| formula | symmetry | system | theory | remark | result |
|---|---|---|---|---|---|
| nickel zinc arsenide (Ni5Zn2As) | #139 | (100) facet, 5.4 Å slab | DFT (LDA) | doubtful: it includes the strain energy of another functional's geometry | γ_surf 2.1 J m-2 |
| lanthanum tantalum germanide (LaTaGe) | #129 | (100) facet, 8.1 Å slab | optB88-vdW | - | WF 2.9 eV |
| rhombohedral bismuth telluride | - | Ta on the Bi site, site fraction 1/14 | rVV10 | doubtful | substitution energy 1.2 eV |
| Y3ScAg2 intermetallic | #123 | - | HSE03 | - | density of states N(E) averaged over approximately EF ± 0.2 eV 0.873 states/eV per atom |
| Ga4AlP3As2(11-20) surface | #160 | 7.8 Å slab | DFT (LDA) | - | ionization potential (IP) 5.5 eV |
| CaMg2SbAs | #156 | - | GLLB-SC | - | computed energy gap 2.1 eV |
| Au6Ag2In intermetallic | #12 | (010) facet, 8.3 Å slab | HSE12s | doubtful | density of states N(E) averaged over approximately EF ± 0.2 eV 0.289 states/eV per atom |
| barium palladium tin silicide (BaPdSnSi2) | #107 | Ni on the Pd site, site fraction 1/5 | DFT (r2SCAN) | - | lattice parameter a 4.593 Å; length of lattice vector c 10.54 Å; mean dopant–neighbour distance over the 5 closest atoms 2.398 Å; change in cell volume per atom -1.424 % |
| Cu5Si2S7 | #5 | - | hybrid DFT (HSE06) | - | density of states N(E) averaged over approximately EF ± 0.4 eV 0.331 states/eV per atom |
| calcium vanadium oxide (CaV2O5) | #59 | Ta on the vanadium site, site fraction 1/8 | hybrid DFT (HSE06) | doubtful: the run may have ended in a false, metastable or unconverged electronic or spin state | substitution energy 0.7 eV |
| Gd3CoAlS7 | P63 | neutral S vacancy (site 3 of 3), 24-atom cell | EV93 | - | computed largest energy gap near the Fermi level 0.318 eV; computed E_gap (HOMO-LUMO) 0.318 eV |
| BaGdO3 | R-3c | (10-10) surface, 3.6 Å film | DFT (r2SCAN) | doubtful: the cells may differ in a second way, such as a distortion that only some of them made, so their differences needn't come from the stated change | conduction band minimum below the vacuum level 3.5 eV |
| InSb4Te7 | #164 | - | DFT (LDA) | - | density of states N(E) averaged over approximately EF ± 0.4 eV 0.262 states/eV per atom |
| magnesium cadmium sulfide (MgCdS2) | #59 | As on the S site (next to 4 Cd and 2 Mg), site fraction 1/16 | r²SCAN+rVV10 | - | computed largest energy gap near the Fermi level 1.247 eV; computed E_gap (HOMO-LUMO) 0.000 eV |
| Zr4Zn2In5 intermetallic | #10 | neutral native Zn interstitial, 33-atom host supercell | optPBE-vdW | - | density of states N(E) averaged over approximately EF ± 0.4 eV 0.412 states/eV per atom |
| TaCo3 | I4/mmm | - | BEEF-vdW | - | computed energy gap 0.0 eV |
| tantalum vanadium germanide (Ta3V7Ge6) | #189 | In on the Ge site (next to 2 Ge, 2 Ta and 7 V), site fraction 1/12 | DFT-PBEsol | - | density of states N(E) averaged over approximately EF ± 0.4 eV 0.731 states/eV per atom |
| zirconium nickel silicide (Zr2NiSi2) | #12 | (010) facet, 3.9 Å slab | DFT-PBEsol | - | WF 4.2 eV |
| Ga2Al3Sb5 | I-4m2 | (100) surface, 4.3 Å film | DFT-PBEsol | - | conduction band minimum below the vacuum level 4.0 eV |
| TiNbZnSn intermetallic | #47 | neutral Nb vacancy, 32-site supercell, all Δμ = 0 relative to the elemental phases | PET-OMAD-S (machine-learned potential) | - | formation energy E_f 0.7 eV |
| KAcSeTe(11-20) surface | #160 | 9.3 Å slab | DFT (r2SCAN) | - | ionization potential (IP) 4.5 eV |
| MgSnSi2O6 | - | neutral O vacancy (next to 1 Mg and 2 Si) in a sheet, 30-atom host supercell | DFT (r2SCAN) | - | thickness d from the bottommost to the topmost atom 3.687 Å; average outward breathing displacement of the defect's nearest neighbours -0.125 Å; max. displacement of host atoms 0.341 Å |
| barium copper hafnium sulfide (Ba2Cu2HfS5) | #12 | (010) facet, 3.9 Å slab | DFT (r2SCAN) | - | mean nearest-neighbour distance 2.406 Å; geometric slab thickness excluding atomic radii 2.778 Å; minimum nearest-neighbour distance 2.178 Å |
| IrSn2 intermetallic | #225 | (311) facet, 5.7 Å slab | DFT (r2SCAN) | - | mean nearest-neighbour distance 2.660 Å; geometric slab thickness excluding atomic radii 4.578 Å; minimum nearest-neighbour distance 2.598 Å |
| ScHfCu intermetallic | - | (100) thin film, thickness ~8 Å, Au replacing the outermost Cu atoms | DFT-PBEsol | doubtful | density of states N(E) averaged over approximately EF ± 0.2 eV 1.175 states/eV per atom; maximum site-projected spin moment 0.247 μB |
| Ga3Al2AsNP3 | #20 | - | DFT-PBEsol | - | enthalpy of mixing ΔH_mix from the I-4m2 end members Ga3Al2N2P3 and Ga3Al2As2P3 -25.18 meV per atom |
| AgCuAsO4 | #82 | neutral Ag-on-Cu antisite defect, 28-site supercell, all Δμ = 0 relative to the elemental phases | DFT (r2SCAN) | - | formation energy E_f 1.4 eV |
| bismuth yttrium indium oxide (Bi4Y3InO12) | #1 | - | MACE-MPA-0 (machine-learned potential) | - | bulk modulus B 80 GPa |
| BaZnIn | C2/m | (010) surface, 7.5 Å film | hybrid DFT (HSE06) | - | WF 2.9 eV |
| uranium platinum carbide (U2PtC2) | #139 | (110) facet, 7.4 Å slab | DFT (r2SCAN) | doubtful: it includes the strain energy of another functional's geometry | γ_surf 1.4 J m-2 |
| zirconium sulfide (Zr2S3) | #12 | neutral S vacancy (site 2 of 2), 30-atom host supercell | DFT-PBEsol | - | density of states N(E) averaged over approximately EF ± 0.4 eV 0.406 states/eV per atom |
| uranium antimonide | #221 | As on the Sb site, site fraction 1/16 | DFT (LDA) | - | substitution energy -0.6 eV |